the encounter complex in the gas-phase protolytic reaction of In(OH)2F with H2O yielding In(OH)3 and HF (calculated as a singlet) was studied in ωB97X-D3(BJ), where its d(In–F) for the bond broken by the reaction equals 1.97 angstrom, its indium-fluorine bond order from Mayer analysis for the bond that the reaction breaks equals 0.77, its d(H–O) for the bond broken by the reaction equals 0.97 angstrom, its hydrogen-oxygen bond order from Mayer analysis for the bond that the reaction breaks equals 0.94, its r(In–O) for the bond made in the reaction equals 2.30 angstrom and its Mayer bond order of the In–O bond formed in the reaction equals 0.36.